DFT results

Within MGGAC, a neutral Cu vacancy in Sr3Cu2Sn7 [P2/m] (24-atom cell) is found to have a density of states within about 0.4 eV of the Fermi level of 0.384 states/eV per atom.

Within LDA, the (10-10) facet of Ti3Co2Au3 [#189] (17.6 Å thick film) is found to have a density of states within about 0.2 eV of the Fermi level of 0.936 states/eV per atom.

Within LDA, Sc3NiZn2 [Cmmm] (remark: doubtful: it includes the strain energy of another functional's geometry) is found to have an energy of formation of -0.42 eV/atom.

A neutral Ge interstitial in Sn3GeO8 [Cm] (36-atom cell) was studied in HSE06 (remark: doubtful: the moment doesn't fit the electron count, so bands are partly filled on this k-mesh), where its calculated widest gap near the Fermi level equals 2.287 eV, its calculated gap between filled and empty levels equals 0.000 eV, its net spin moment of the cell equals 0.750 μB and its largest spin moment on one atom equals 0.384 μB.

Within HSE06, W replacing Zn (4-fold site) in Zn2Mo3O8 [#186] (1/4 substitution) (remark: doubtful: a label or description may not fit the structure that was computed) is found to have a calculated gap between filled and empty levels of 0.000 eV.

Within SG4, V3Mo4 [#148] is found to have a density of states within about 0.4 eV of the Fermi level of 0.761 states/eV per atom.

Neutral Pd on the Ta site in TaPdZn2 [#123] (32-atom supercell, elemental reference states) was studied in AM05 (remark: doubtful: it includes the strain energy of another functional's geometry), where its defect formation energy equals -0.33 eV.

A (110)-oriented film of YAu2In (roughly 7 Å in thickness, outermost Au sites occupied by Ag) was studied in HSE06, where its calculated band gap equals 0.00 eV.

Within BLYP, the (100) surface of TaIr [Pmma] (13.7 Å film) is found to have a work function of 3.62 eV.

A nanosheet of Cu2SnCl6 [#146] (thickness of 4 layers) was studied in HISS, where its calculated smallest direct gap equals 2.889 eV and its hole mass (harmonic mean over directions) equals 1.593 m_e.

The (110) facet of TiNi2Ga [#123] (6.4 Å thick film) was studied in PBEsol, where its work function equals 4.48 eV.

Neutral Ti on the Nb site in TiHf2NbC4 [#160] (32-atom supercell, elemental reference states) was studied in PET-OMat-S (machine-learned potential), where its defect formation energy equals -0.46 eV.